DFT results

Compound & Space group & Case & Theory & Calculated band gap E$_{g}$ [eV] \\
\hline
MoCoGa(110) surface & F-43m & 11.8 Å slab & WC & 0.00 \\
Mg$_{6}$Ir$_{2}$Rh & - & slab model of the (0001) surface, film thickness ~8 Å, plane indexed on the ordered lattice, Hg replacing the outermost Mg atoms & HISS & 0.00 \\